Calculated properties

Ti4Si3Ge in P2/m, monoclinic, Va_Ti (q = 0) (site 2 of 5), 32-atom supercell, referenced to the pure elements; DFT (PBE); formation energy: 1.40 eV
marcasite RuP2, Co_Ru, on 1 of 8 sublattice sites; DFT (PBE); ΔE_sub: 0.63 eV
AuSn4(110) surface in Ccce, orthorhombic, 11.4 Å slab; DFT (LDA); average nearest-neighbor distance ⟨dNN⟩: 2.771 Å; slab thickness d between the centres of the outermost atoms: 10.33 Å; minimum interatomic distance: 2.715 Å
SnSi3 in P21/m, Bi substituting for Sn, 1 in 8; DFT (PBEsol); DOS near EF (about ±0.4 eV): 0.241 states/eV per atom